First-principles data

## YIn2GaN4 [#8]
DFT-PBE results
ΔEf: -0.35 eV per atom

## Al3B5P8 [#156]
PBE+D3(BJ) results
ΔEf: 0.03 eV per atom